Calculated properties

Task: estimate the HSE06 hybrid DFT result for V_O with added F near the a-SiO$_2$/a-InGaZnO$_4$ interface (6.3 Å from interface 2 on the amorphous InGaZnO$_4$ side) (remark: one site in one model; an unsure charge correction; a lower structure may be missing; not checked against measurements).
Answer: E$_b$(F) at E$_F$ = E$_V$ of a-InGaZnO$_4$ (vs. free F atom, E$_b$ > 0 means bound) 2.24 eV, energy released on binding a free F atom, with the Fermi level at mid-gap of amorphous InGaZnO$_4$ 3.55 eV and F binding energy with E$_F$ at the conduction band edge of a-InGaZnO$_4$ (free-atom reference, positive = bound) 4.87 eV